| Formula | Space group | System | Functional | Result |
|---|---|---|---|---|
| Hf2 Mg2 N5 V1 | C2/m, monoclinic | - | DFT-r2SCAN | maximum atomic magnetic moment μ_max 1.34 μB; Js 0.00 T; energy of the lowest non-ferromagnetic order relative to the ferromagnetic state -102 meV per magnetic atom |
| SbC2N2F5 | Cmcm | (101) surface | r2SCAN+rVV10 | γ_surf 0.12 J/m^2 |